DFT results

With r²SCAN, we obtain for trigonal ordered Cd0.625Hg0.375S (No. 156) (P3m1 chemical order, 12% hetero-pairs) a density of 5.728 g/cm³, a mean distance to the nearest neighbour of 2.555 Å, a lattice constant a of 4.181 Å and a lattice constant c of 27.20 Å.
With GGA-PBEsol, we obtain for trigonal PbBe2S3 (No. 164) a volume of 15.9 Å³ per atom.
Calculations on monoclinic BeAs2 (No. 15) (+1.6% biaxial strain in (001), no Poisson relaxation) with TPSSh yield a calculated smallest direct gap of 0.957 eV.
With OFR2, we obtain for tetragonal Ga2Au2Ce (No. 139) a formation energy of -0.61 eV per atom.